Calculated properties

A neutral Hf vacancy (site 2 of 2) in HfTaNbN3 in P3m1 (48-atom cell, from the pure elements) was studied in MACE-MPA-0 (machine-learned potential), where its defect formation energy equals 2.01 eV. A neutral As self-interstitial in Sc3AsS2 in Immm, no. 71 (30-atom cell) was studied in r²SCAN, where its largest shift of a host atom equals 1.004 Å. Within HSE06, a neutral Se vacancy (next to 1 Hg and 3 Zn) in HgZnSe2 in Pmn21 (32-atom cell, from the pure elements) is found to have a defect formation energy of 2.22 eV. Within PBEsol+DMFT, HfFe4Pt in F-43m, no. 216 is found to have a largest lasting moment of a d shell in the paramagnet of 1.404 μB and a largest instantaneous moment of a d shell of 2.171 μB. A Pd-on-Au substitution (11-fold site) in ZrAu3Al2 in P63/mmc, no. 194 (1 in 18) was studied in PBEsol, where its density of states within about 0.4 eV of the Fermi level equals 0.422 states/eV per atom. Within PBEsol, a neutral Sb monovacancy in Sr2ZnNSb in P21/m, no. 11 (30-atom cell, from the pure elements) is found to have a defect formation energy of 3.16 eV. Within r2SCAN+SOC, a neutral Ir vacancy in Y2VIr3 in R-3m (24-atom cell, from the pure elements) (remark: doubtful: it includes the strain energy of another functional's geometry) is found to have a defect formation energy of 3.33 eV. A neutral Ba monovacancy in Ba4Sb3 in I-43d, no. 220 (28-atom cell) was studied in PBEsol, where its density of states within about 0.4 eV of the Fermi level equals 0.952 states/eV per atom.